Calculated properties

- CsLiSe in P4/nmm: PBEsol low-frequency dielectric constant 9
- Al3InP3As in Pmm2, #25, at p = 3 GPa: PBEsol low-frequency dielectric constant 11
- Zn3STe2 in Cc: r2SCAN low-frequency dielectric constant 10
- CaGe4O9 in C2, #5: PBEsol low-frequency dielectric constant 14
- sodium lutetium bromide Na3LuBr6 in R3, #146: PBEsol low-frequency dielectric constant 7
- Cs2TeCl4I2 in I4/mmm, #139, at p = 4.5 GPa: r2SCAN low-frequency dielectric constant 8
- BaSrCd2O2S2 in P3m1: r2SCAN low-frequency dielectric constant 11
- PbCuAsO4 in P-1, #2: r2SCAN low-frequency dielectric constant 13
- magnesium telluride MgTe in Cm, #8: r2SCAN low-frequency dielectric constant 7 [experiment: MgTe (β, wurtzite, P63mc): static permittivity 6.1]
- AlGaCdSe3Te in P1, #1: r2SCAN low-frequency dielectric constant 9
- Al3GaP2As2 in Amm2: PBEsol low-frequency dielectric constant 12
- sodium lithium cadmium iodide NaLiCdI4 in P2/m, #10: r2SCAN+D3(BJ)-ATM low-frequency dielectric constant 9
- B-type Sc2O3 in C2/m, +1.5% uniaxial strain along [001]: PBEsol low-frequency dielectric constant 25 [experiment: unstrained Sc2O3 (phase not stated): static permittivity 14 (single crystal, 298 K, 50 Hz to 50 kHz)]
- HgHfF6 in R-3: PBEsol low-frequency dielectric constant 8
- chalcopyrite MgSiP2 in I-42d, #122: r2SCAN+D3(BJ)-ATM low-frequency dielectric constant 10
- barium titanium fluoride BaTiF6 in R-3m, #166, uniaxial strain ε = -1.2% along [11-20]: PBEsol low-frequency dielectric constant 13
- sodium bismuth titanium oxide NaBiTi2O6 in P4mm, #99: r2SCAN (remark: doubtful: two programs disagree under PBEsol) low-frequency dielectric constant 29 [experiment: Bi0.5Na0.5TiO3 (alloy, perovskite, rhombohedral, R3c): static permittivity 705 (ceramic, 298 K, at 100 kHz, 95% dense, LCR meter)]
- cadmium hafnium oxide CdHfO3 in R-3, #148: PBEsol low-frequency dielectric constant 16
- Na2KSbS2Se2 in Fmm2, #42: r2SCAN low-frequency dielectric constant 9
- lithium thallium oxide Li5TlO4 in P2/m, #10: PBEsol low-frequency dielectric constant 23
- Ca4N2HI in R-3m, #166: r2SCAN low-frequency dielectric constant 15
- strontium indium aluminum telluride SrInAlTe4 in P4/nbm, #125: r2SCAN low-frequency dielectric constant 11
- Ba3B2Sn3O12 in P-62m, #189, in the Ba3B2Ti3O12 lattice: PBEsol low-frequency dielectric constant 14
- zinc aluminum gallium oxide Zn2AlGa3O8 in R-3m, #166: PBEsol low-frequency dielectric constant 11